Calculated properties

Q: What does hybrid DFT (HSE06) give for vanadium incorporated on the Zr sublattice in m-ZrO2 (charge -2, spin 3/2, about C1 symmetry, nucleus: O with 3 Zr at 2.08 to 2.15 Å, 2.71 Å from the atom with the most spin)?
A: The net p-electron spin within the atom's projector augmented-wave sphere is 0.010 electrons.

Q: What does DFT (PBEsol) give for tetragonal (P42/nmc) HfO2 with Eu on 12.5% of the cation sites and compensating vacancies on 3.12% of the O sites (stress-free, one quasi-random Hf28Eu4O62 cell) (remark: the same calculation in r2SCAN+rVV10 missed its lab check; the tetragonal cell is distorted, and is tetragonal only on average)?
A: The total energy relative to the ferroelectric orthorhombic phase (Pca21) is -16.2 meV per formula unit.

Q: What does HISS give for a C interstitial defect neighboring Sb on a lattice site in Si-I (N↑ − N↓ equivalent to 1 μB at q = 0 and 0 μB at q = -1) (remark: this method missed its lab check)?
A: The acceptor ionization energy (-/0) is 1.37 eV and the (-/0) defect level below the bottom of the conduction band is 0.05 eV.

Task: estimate the hybrid DFT (HSE06) result for B incorporated on the Si sublattice neighboring Al incorporated on the Si sublattice in sinoite (Si2N2O) (charge 0, spin 1, about C1 symmetry, nucleus: O with 1 B at 1.44 Å and 1 Si at 1.63 Å, 2.42 Å from the atom with the most spin).
Answer: net p-electron spin within the atom's projector augmented-wave sphere 0.062 electrons

Q: What does r2SCAN on HSE06 geometries give for Ti incorporated on the Al sublattice neighboring Si incorporated on the Al sublattice in w-AlN (charge 0, spin 1, about C1 symmetry, nucleus: Si with 4 N at 1.72 to 1.79 Å, part of the defect, 3.17 Å from the atom with the most spin)?
A: The integrated spin magnetization in the atom's Voronoi volume is 0.016 electrons.

Q: What does PBEsol on HSE06 geometries give for Sb incorporated on the Hf sublattice in hafnon (HfSiO4) (charge 0, spin 1/2, about D2d symmetry, nucleus: O with 1 Si at 1.62 Å and 2 Hf at 2.11 to 2.27 Å, 4.54 Å from the atom with the most spin, mean of 4 alike) (remark: this charge is never the stable one; the sign means little, as η is near 1)?
A: The CQ(¹⁷O) is -2.60 MHz.

Q: What does r2SCAN+rVV10 give for the reaction Si-Si + CH3OH → Si-OCH3 + H-Si of one molecule with one Si-Si bond in a-Si:H supercell of composition H12Si108 (hydrogen atomic fraction 10%) (at one 2.47 Å bond picked for a low transition state, with the attacked Si bonded to 4 Si, and the leaving Si to 4 Si at angles of 102°, 104° and 135° to the bond, in the product) (remark: a learned potential made the glass)?
A: The Si(attacked)–Si(leaving) distance is 3.31 angstrom, the distance of the molecule's oxygen atom from the attacked silicon atom is 1.69 angstrom, the interatomic distance between the reacting molecule's O and the migrating H is 2.36 angstrom and the interatomic distance between the departing Si and the migrating H is 1.50 angstrom.

Task: estimate the DFT (r2SCAN) result for Au incorporated on the Al sublattice in sapphire (Al2O3) (N↑ − N↓ equivalent to 1 μB at q = -1 and 0 μB at q = -2).
Answer: offset ΔQ of the potential energy curve minima for charge states -1 and -2 6.01 amu^½ Å and max. atomic displacement, -1/-2 0.40 angstrom

Q: What does ωB97M-V/C-PCM//B3LYP-D4 with no outer waters and a literature proton hydration energy give for [Bi(C6H4O2)(H2O)3]⁺(aq) = [Bi(C6H4O2)(OH)(H2O)2](aq) + H⁺(aq) (ligand, in any protonation state: catecholate) (remark: the same calculation in ωB97M-V/SMD missed its lab check)?
A: The pKa (25 °C) is -2.8.

Q: What does r2SCAN on r2SCAN+rVV10 geometries give for a Cl atom (bonded to Al) of intact adsorbed AlMe2Cl on siloxane-terminated α-quartz SiO2(0001) surface (surface concentration Γ = 0.70 nm⁻²)?
A: The ground-state Bader charge of Cl is -0.82 e, the Q_Bader of Cl (final state, incl. core-hole charge) is 0.01 e and the Bader electrons gained by the adsorbate upon core-hole creation (overestimates the charge transfer) is 0.06.

Task: estimate the DD-PBE0 on HSE06 geometries result for N incorporated on the O sublattice neighboring Li incorporated on the Mg sublattice in periclase (MgO) (charge +3, spin 1/2, about Cs symmetry, nucleus: Mg with 6 O at 2.03 to 2.38 Å, 3.3 Å from the atom with the most spin, mean of 2 alike).
Answer: CQ(²⁵Mg) 7.69 MHz and integrated spin magnetization in the atom's Voronoi volume 0.003 electrons

Task: estimate the r2SCAN+rVV10 result for the reaction AsH3(g) + CH3* → AsH2* + CH4(g) (exchange with a surface group; the molecule's H atom bonds to the surface group's C atom, and the rest of the molecule stays on the surface) at a surface Ga atom at the trench's edge on otherwise clean GaAs(001)-β2(2×4) (a neighbouring As bears H, 2.55 nm² cell) (remark: not checked against measurements).
Answer: Ea from the adsorbed state 1.19 eV, TS energy vs. separated reactants 0.54 eV and overall energy barrier including desorption (largest rise from any state to a later one) 1.19 eV